Calculated properties

When Mo(CO)6 adsorbed on a full inhibitor layer of trimethoxy(propyl)silane (bound by Si(nPr)(OMe)3 + H* → SiC5H13O2* + CH4O; 2.8 per nm²) on amorphous SiO2 with 4.1 OH/nm² (lateral cell area: 1.45 nm²) is calculated with r2SCAN+rVV10 (remark: one patch of a glass that a learned potential made; the slab has a lower form), the shortest oxygen–hydrogen distance, from the molecule to an inhibitor is 2.47 angstrom, the vertical position of the precursor's Mo atom relative to the topmost non-hydrogen atom of the unperturbed layer, positive above is 2.2 angstrom and the Bader charge of the adsorbate is -0.02 e. We ran r2SCAN+rVV10 on tricarbonyl(trimethylenemethane)ruthenium adsorbed on a full inhibitor layer of aniline (bound by aniline → C6H6N* + ½ H2; 2.6 per nm²) on bare Mo(110) (1.54 nm² cell) and found that its shortest oxygen–hydrogen distance, from the molecule to an inhibitor is 2.39 angstrom, its vertical position of the precursor's Ru atom relative to the topmost non-hydrogen atom of the unperturbed layer, positive above is 4.0 angstrom and its Bader charge of the adsorbate is -0.03 e. We ran r2SCAN+rVV10 on RuO4 adsorbed on a full inhibitor layer of butanal (bound by butanal → C4H7O* + ½ H2; 3.8 per nm²) on bare ruthenium(0001) (lateral cell area: 1.57 nm²) (remark: it binds more strongly between the inhibitors; the adsorbed precursor is ionized, so this holds only at about one per cell) and found that its shortest oxygen–hydrogen distance, from the molecule to an inhibitor is 2.32 angstrom, its vertical position of the precursor's Ru atom relative to the topmost non-hydrogen atom of the unperturbed layer, positive above is 0.8 angstrom and its Bader charge of the adsorbate is -0.55 e. We ran r2SCAN+rVV10 on tricarbonyl(trimethylenemethane)ruthenium adsorbed on a full inhibitor layer of 1-octanethiol (bound by OctSH → C8H17S* + ½ H2; 6.1 per nm²), less one molecule per cell, on bare copper(111) (lateral cell area: 1.48 nm²) and found that its shortest oxygen–hydrogen distance, from the molecule to an inhibitor is 2.64 angstrom, its vertical position of the precursor's Ru atom relative to the topmost non-hydrogen atom of the unperturbed layer, positive above is 1.7 angstrom and its Bader charge of the adsorbate is -0.01 e.